First-principles data

Compound	System	Method	Remark	Result
amorphous HfO2 with 6.7 OH/nm²	band of the torsion of OH bonded to Hf (one mode per cell) at the reacting site before the step O-H* + HfCl4 → O-HfCl3* + HCl, 1.2 nm² surface cell	rev-vdW-DF2	not checked against measurements; one small patch, and a learned potential made the glass	absolute IR intensity A per cell (E-field perpendicular to the surface) 31 km/mol
hydroxylated α-cristobalite SiO2(101) (single silanols, 4.9 OH/nm²)	O atom (in C3H9O5Si; bonded to 2 O) of the adsorbed product of the step O-SiMe(OMe)2* + O3 → O-Si(OMe)2(OOOMe)* (earlier: SiMe(OMe)3 binds at O-H and loses OMe as MeOH), surface concentration Γ = 0.61 nm⁻²	r2SCAN on r2SCAN+rVV10 geometries	the product may have lower forms; less sure, as electrons probably drifted into a level that the hole pulls down	Q_Bader of O (final state, incl. core-hole charge) 0.01 e; screening electrons gained by the adsorbate with the core hole (Bader count, which overstates charge transfer) 0.09